DFT results

wurtzite GaN, +4.5% shear strain between [0001] and [1-100] by PET-OMAD-S (machine-learned potential) => average κ_L at 300 K 199.2 W/m-K, phonon thermal conductivity perpendicular to the c-axis at 300 K 200.1 W/m-K, lattice contribution to the c-axis thermal conductivity at 300 K 197.5 W/m-K, directionally averaged lattice thermal conductivity at 300 K without isotope scattering 260.9 W/m-K [experiment: GaN (P63mc): thermal conductivity 200 W/(m K) (single crystal, 1e+18 carriers per cm³, in the basal plane, 298 K, n-type, laser flash), thermal conductivity 2 W/(cm K) (single crystal, 1e+18 carriers per cm³, along c, 298 K, n-type, laser flash); unstrained GaN (hexagonal, P63mc): thermal conductivity 210 W/(m K)]
CsCO3 [R-3c] by HSE06 => Voigt–Reuss–Hill shear modulus 3.55 GPa, Hill-averaged Young's modulus 9.68 GPa, C11 20.25 GPa, C12 9.12 GPa, C13 9.78 GPa, C33 11.94 GPa
intermetallic VGa3 [I4/mmm] by SevenNet-0 (machine-learned potential) => lowest optical-branch frequency at the BZ center (negative for an imaginary mode) 86.49 cm^-1
NbTa3 [Immm], at 8 GPa by PBEsol => lowest optical-branch frequency at the BZ center (negative for an imaginary mode) 107.7 cm^-1